Calculated properties

[r2SCAN] N on As's site with added H near the interface of Al2O3 on As-terminated In0.5Ga0.5As(001), depth 3.8 Å in the In0.5Ga0.5As, upper As-terminated (001) face against Al2O3, interface 1 (remark: one site in one model; this method missed its lab check): N–H bond length in charge state +1 = 1.025 Å, harmonic-approximation N-H stretch wavenumber ν̃ at q = +1 = 3376 cm-1, anharmonic N–H stretching frequency, charge state +1 = 3216 cm-1, harmonic N-D stretch wavenumber at charge state +1 = 2466 cm-1, anharmonic N-D stretch wavenumber at charge state +1 = 2381 cm-1
[r2SCAN] interfacial N dangling bond backed by two Si and one Ga, with H added, in Si3N4 on the polar faces of Al0.25Ga0.75N, interface 1, a-Si3N4 on the metal face of Al0.25Ga0.75N(0001), 1.1 Å into the Si3N4 (remark: one site in one model; this method missed its lab check): N–H bond length in charge state 0 = 1.033 Å, harmonic-approximation N-H stretch wavenumber ν̃ at q = 0 = 3077 cm-1, anharmonic N–H stretching frequency, charge state 0 = 2803 cm-1, harmonic N-D stretch wavenumber at charge state 0 = 2249 cm-1, anharmonic N-D stretch wavenumber at charge state 0 = 2103 cm-1